DFT results

Formula; Space group; System; Method; Result; experiment
defect chalcopyrite CdGa₂Te₄; -; +2% equibiaxial strain in (100); PET-OMAD-S+D3(BJ) (machine-learned potential); "E_strain 3.829 meV/atom; average of the two in-plane principal stresses (tension taken as positive) 0.997 GPa"; -
Pd₂Ni₃; #12; alternating spin-up and spin-down (010) planes; DFT-r2SCAN; maximum site-projected spin moment 0.851 μ_B; -
AuAgCd₂; #225; lattice fixed to that of AuAgZn₂; DFT-PBE; "average nearest-neighbor distance ⟨dNN⟩ 2.755 angstrom; avg. NN distance at the Cd site (8 neighbors) 2.755 angstrom"; -
orthorhombic BaTiO₃; -; -1.5% equibiaxial strain in (010); DFT-PBE; static dielectric constant κ 55.6; unstrained BaTiO3 (orthorhombic, Amm2): static permittivity 800 (213 to 268 K, approximate, below 1e8 Hz)